DFT results

Task: estimate the HSE result for the (100) surface of AgCd2AlS4 [I-42m] (14.3 Å film).
Answer: IP 7.0 eV

In experiments on SiO2 (amorphous), the ionisation energy is 9.4 eV.
Q: What does HSE give for the (101) facet of stishovite (silicon(IV) oxide) [P42/mnm] (9.0 Å film)?
A: The IP is 8.1 eV.

Task: estimate the SCAN result for ZnCdTe2 [P3m1].
Answer: theoretical widest gap in the density of states around EF 1.019 eV and theoretical HOMO-LUMO gap 1.019 eV

Q: What does HSE give for the (11-20) facet of K6AsBi [P-6m2] (14.9 Å film)?
A: The theoretical minimum direct energy gap is 0.280 eV.

Q: What does GGA-PBEsol give for Cl substituting for C in CV2 [P-3m1] (1 in 9)?
A: The electronic DOS in a window of about ±0.4 eV centered on the Fermi energy is 0.636 states/eV per atom.

Task: estimate the HSE06+D3(BJ) result for a sulfur-for-tellurium substitution (site 5 of 5) in HfTi4Te10 [P-3m1] (1 in 30).
Answer: electronic DOS in a window of about ±0.4 eV centered on the Fermi energy 0.315 states/eV per atom

Task: estimate the r2SCAN+D3(BJ) result for CsRb2Au3As2 [R-3m].
Answer: theoretical band gap 1.5 eV

Task: estimate the PET-OMat-S (machine-learned potential) result for Fe6Co2Pt [Immm] (remark: doubtful: the cell and its end members may not have kept one structure).
Answer: formation energy referenced to the I4/mmm phases of Co8Pt and Fe8Pt -23.76 meV/atom